Computed values

tetragonal RuNi3Al4 (110) surface (No. 123), 6.2 Å film; HSE06; density of states within about 0.2 eV of the Fermi level 0.302 states/eV per atom
trigonal Ba3Fe2AlO9 (No. 164); PBEsol+DMFT; largest lasting moment of a d shell in the paramagnet 3.449 μB; largest instantaneous moment of a d shell 3.653 μB
Sr6Co2C6P5N (Pm); r²SCAN50; volume 21.7 Å³/atom
Mg2LaAs2, (10-11) thin film, about 10 Å thick (on the ordered crystal's own axes), with Sb for the outermost As; r2SCAN; density of states within about 0.2 eV of the Fermi level 0.459 states/eV per atom
orthorhombic ordered PtGe0.5Si0.5 (No. 26), V_Ge^× (site 1 of 2), 32-atom cell; r2SCAN; mean outward shift of the defect site's first shell of neighbours -0.030 Å; largest shift of a host atom 0.105 Å
orthorhombic YSc3Pd8Cu4 (No. 71); r2SCAN; volume 15.7 Å³/atom
monoclinic ordered In0.2Ga0.6Al0.2P (010) surface (No. 8), 7.8 Å film; PBEsol+D3(BJ); calculated band gap 1.29 eV
monoclinic Ti8ZnSb2 (001) surface (No. 12), 12.7 Å film; HSE06; density of states within about 0.2 eV of the Fermi level 0.713 states/eV per atom